We ran r²SCAN on a Ca2Ru2O7(101) slab in Ima2, no. 46 (a half layer of O termination above O and 2 O) and found that its mean surface energy is 1.11 J/m² and its mean tensile surface stress averaged over directions is 1.0 N/m.

We ran r²SCAN on a HfAu(001) slab in P4/nmm, no. 129 (Au termination above Hf) and found that its tensile surface stress averaged over directions is 3.0 N/m.

We ran r2SCAN with HSE06 band edges on O replacing P (O_{P}) in ordered In0.5Al0.5P in I-42d, no. 122 and found that its transition level above valence band (+1/-1) is 1.24 eV and its transition level below conduction band (+1/-1) is 1.11 eV.

When P vacancy in BeSiAsP in Cc is calculated with HSE06, the transition level above valence band (+1/0) is 0.85 eV, the transition level below conduction band (+1/0) is 0.86 eV, the transition level above valence band (0/-1) is 1.39 eV and the transition level below conduction band (0/-1) is 0.32 eV.

We ran r²SCAN on Si on Hf's site next to interstitial O in monoclinic HfO2 in P21/c and found that its transition level above valence band (+1/0) is 0.52 eV and its transition level above valence band (0/-2) is 1.60 eV.

We ran r²SCAN on the (0001) surface of Ba3SrTa2O9 in P-3m1 (ending in half a plane of Sr over Ba) and found that its outer atoms move out from slab middle (Sr) is -0.15 Å.

We ran r²SCAN on BaMo2TeO9 in P21, no. 4 and found that its nearest neighbours (Mo–O) is 1.72 Å, its nearest neighbours (Te–O) is 1.87 Å and its nearest neighbours (Ba–O) is 2.73 Å.

We ran r²SCAN on a M'-lutetium tantalate(10-1) slab in P2/c, no. 13 (O termination above LuTaO2) and found that its surface energy is 1.41 J/m².

We ran r²SCAN on the (100) surface of ScTi2 in Cmcm (ending in Sc over Ti and, on the other side, ending in Ti over Ti) and found that its mean surface energy is 1.53 J/m² and its mean tensile surface stress averaged over directions is 2.2 N/m.

When the H interstitial (H_{i}) in ordered GeTe0.25Se0.75 in R3m, no. 160 is calculated with r2SCAN+rVV10 with HSE06 band edges (remark: further charges may be stable), the transition level above valence band (+1/-1) is 0.09 eV and the transition level below conduction band (+1/-1) is 0.28 eV.

We ran r2SCAN with HSE06 band edges on Zn replacing Cu (Zn_{Cu}) in Cu2MgTiS4 in I-42m, no. 121 (in the growth limit that most favours this defect) (remark: further charges may be stable) and found that its formation energy with Fermi level in mid gap is 0.62 eV.

When a self-trapped electron polaron in LiNb6Cl19 in Pmma, no. 51 is calculated with r2SCAN+rVV10, the trapping energy is 0.17 eV, the level below conduction band is 0.42 eV and the distortion energy is 0.25 eV.

When a Sr2Ti2O5(101) slab in P4/mmm, no. 123 (a half layer of Sr termination above TiO) is calculated with r²SCAN, the tensile surface stress averaged over directions is 0.9 N/m.

We ran r2SCAN with HSE06 band edges on Na on Mg's site in MgO in Fm-3m (remark: further charges may be stable) and found that its unpaired electrons (charge 0) is 1 and its unpaired electrons (charge -1) is 0.00.

When an ordered Mg0.75Zn0.25O(01-15) slab in R-3m, no. 166 (a half layer of Zn termination above O) is calculated with r²SCAN, the surface energy is 1.41 J/m².

We ran r2SCAN+rVV10 with HSE06 band edges on Si on Ga's site in CuAu-ordered Ga2SbAs in P-4m2 (in the growth that favours it most) and found that its formation energy with Fermi level in mid gap is 0.59 eV.

We ran r2SCAN with HSE06 band edges on N replacing O (N_{O}) in scheelite-type lanthanum arsenate and found that its zero phonon line (electron capture at charge 0) is 3.50 eV, its relaxation energy (electron capture at charge 0) is 1.29 eV, its mean phonon energy (electron capture at charge 0) is 54 meV, its lower bound on the Huang Rhys factor (electron capture at charge 0) is 23.7, its classical barrier to nonradiative capture (electron capture at charge 0) is 0.96 eV and its emission peak if radiative (electron capture at charge 0) is 2.22 eV.

We ran r²SCAN on a hexagonal holmium hydroxide(10-11) slab (a half layer of H termination above O, a half layer of H and O) and found that its outer atoms move out from slab middle (H) is 0.37 Å.

We ran r2SCAN with HSE06 band edges on interstitial Se (Se_{i}) in YSc3Se6 in P21/m, no. 11 (remark: further charges may be stable) and found that its transition level above valence band (+2/0) is 0.34 eV, its transition level below conduction band (+2/0) is 0.83 eV, its transition level above valence band (0/-2) is 1.06 eV and its transition level below conduction band (0/-2) is 0.11 eV.

When a (010) slab of SnS (tin monosulfide) in Cmc21, no. 36 (Sn termination above S, from the bulk band edges) is calculated with HSE06, the electron affinity is 3.40 eV. Experimentally, SnS (Pnma) has an electron affinity of 3.65 eV (single crystal, 300 K, XPS and IPES).

When the (010) surface of alpha'-Sr2SiO4 in Pnma (ending in O over Sr2SiO2) is calculated with r²SCAN, the filled surface states above valence top is 0.17 eV, the empty surface states below conduction bottom is 1.08 eV and the tensile surface stress averaged over directions is -0.3 N/m.

We ran r²SCAN on a random alloy of ZnTi0.375Ge0.625O3 in R-3 and found that its mean nearest neighbour distances (Ti–O) is 1.97 Å and its mean nearest neighbour distances (Ge–O) is 1.91 Å.

When Zr replacing Sc (Zr_{Sc}) in Cu2ScGaO4 in P-3m1, no. 164 is calculated with HSE06, the transition level above valence band (+1/0) is 2.46 eV and the transition level below conduction band (+1/0) is 0.06 eV.

When a neutral Rh monovacancy (V_{Rh}) in Rh7B3 in P63mc, no. 186 (6c site (0.46, 0.54, 0.51), under Rh-rich conditions) is calculated with r²SCAN, the defect formation energy is 1.10 eV.